Simulation summary

amorphous phase of In-Ga-Zn-O with 4:2:3 cation stoichiometry, 16 Ga atoms, quenched, defect-free, sample ID 1
functional: r2SCAN
remark: not checked against measurements; a learned potential made the glass
mean initial-state Ga 1s binding-energy shift (of the 9 bonded to 4 O, relative to the mean of all): -0.05 eV
mean initial-state Ga 1s binding-energy shift (of the 7 bonded to 5 O, relative to the mean of all): 0.06 eV

amorphous In-Ga-O with In:Ga = 3:1, 18 Ga atoms, quenched, defect-free, sample ID 1
functional: r2SCAN
remark: not checked against measurements; a learned potential made the glass
mean initial-state Ga 1s binding-energy shift (of the 8 bonded to 4 O, relative to the mean of all): 0.09 eV
mean initial-state Ga 1s binding-energy shift (of the 10 bonded to 5 O, relative to the mean of all): -0.07 eV